When tantalum vanadium antimonide (TaV₄Sb₄) in No. 87 is calculated with DFT-r2SCAN, the Curie Weiss temperature is -280 K.
When K8Br4Cl3 in C2/m is calculated with r²SCAN+rVV10, the volume is 35 Å³/atom.
When La2Rh4PtGe3 in P-4m2 is calculated with DFT-r2SCAN, the field gradient Vzz (Pt) is -4.19 ×10²¹ V/m² and the field gradient's asymmetry (Pt) is 0.00.
When barium strontium germanide (BaSr₂Ge) in No. 63 is calculated with DFT-r2SCAN, the plasma frequency is 1.04 eV, the rms Fermi velocity is 2.64 ×10⁵ m/s, the resistivity times mean free path is 129 ×10⁻¹⁶ Ω m², the lowest plasma frequency is 0.69 eV, the highest plasma frequency is 1.32 eV and the resistivity times mean free path along best axis is 81.2 ×10⁻¹⁶ Ω m².
When the 193Ir Mössbauer spectrum of HfIr₄Zn₂Sn intermetallic in No. 123 is calculated with DFT-r2SCAN, the quadrupole splitting (Ir) is 2.38 mm/s, the field gradient Vzz (Ir) is 15.4 ×10²¹ V/m² and the field gradient's asymmetry (Ir) is 0.13.
We ran HSE06 + SOC on hole transport in As₂GeZn in No. 115 and found that its Seebeck coefficient at 300 K (doping 1e+18 per cm³) is 138 μV/K, its Seebeck coefficient at 300 K (doping 1e+19 per cm³) is 198 μV/K, its Seebeck coefficient at 300 K (doping 1e+20 per cm³) is 93 μV/K and its Seebeck coefficient at 300 K (doping 1e+21 per cm³) is 35 μV/K.
When amorphous Fe81P13C6 is calculated with DFT-r2SCAN (remark: a learned potential made the glass), the Young's modulus is 138.113 GPa.
When strontium iridium germanide (SrIr₄Ge₆) in No. 121 is calculated with DFT-r2SCAN, the quadrupole coupling size (Ir) is 230 MHz and the highest NQR line (Ir) is 115 MHz.
We ran DFT-r2SCAN on NaSr2AmTi4O12 in P-42m and found that its nearest neighbours (Ti–O) is 1.93 Å, its nearest neighbours (Am–O) is 2.46 Å, its nearest neighbours (Na–O) is 2.57 Å and its nearest neighbours (Sr–O) is 2.57 Å.
We ran DFT-r2SCAN on magnesium zirconium carbide (MgZr₂C) in No. 160 and found that its plasma frequency is 2.85 eV, its rms Fermi velocity is 3.67 ×10⁵ m/s, its resistivity times mean free path is 24.9 ×10⁻¹⁶ Ω m², its lowest plasma frequency is 1.43 eV, its highest plasma frequency is 3.34 eV and its resistivity times mean free path along best axis is 19.1 ×10⁻¹⁶ Ω m².
We ran r²SCAN+rVV10 with HSE06 band edges on R-3 Ba2BiSbO6(10-11) on I-42d MgGeP2(100) (remark: this method missed its lab check) and found that its conduction offset (film less substrate) is 0.06 eV.
We ran DFT-r2SCAN on NiIr₂Sn₄ intermetallic in No. 166 and found that its field gradient Vzz (Ir) is -19.9 ×10²¹ V/m² and its field gradient's asymmetry (Ir) is 0.00.